Computed values

According to PET-OMat, by classical dynamics, tetragonal TiRh (temperature: 1600) has a mean CLTE, 300 K to 1600 K (MD, universal potential) of 14.2 ppm/°C.